1. aluminum nitride (AlN), magnesium substituting for aluminum complexed with titanium substituting for aluminum, charge +1, spin 1/2, about Cs symmetry, nucleus: Al with 4 N at 1.87 to 1.91 Å, 1.91 Å from the atom with the most spin, mean of 2 alike: HSE06 quadrupole coupling constant CQ(²⁷Al) 5.81 MHz, nuclear quadrupole coupling asymmetry η 0.44, local spin population from Voronoi analysis -0.004 electrons, atomic s spin population ρs (PAW sphere) -0.003 electrons, integrated p spin density inside the atomic PAW sphere -0.005 electrons, d-orbital spin population in the atom's PAW sphere 0.004 electrons
2. alpha-alumina [R-3c, no. 167], carbon substituting for aluminum complexed with calcium substituting for aluminum, charge -3, spin 1/2, about C1 symmetry, nucleus: Al with 6 O at 1.81 to 2.04 Å, 2.78 Å from the atom with the most spin: HSE06 quadrupole coupling constant CQ(²⁷Al) -3.31 MHz, nuclear quadrupole coupling asymmetry η 0.77, local spin population from Voronoi analysis 0.011 electrons, atomic s spin population ρs (PAW sphere) 0.004 electrons, integrated p spin density inside the atomic PAW sphere 0.006 electrons, d-orbital spin population in the atom's PAW sphere 0.002 electrons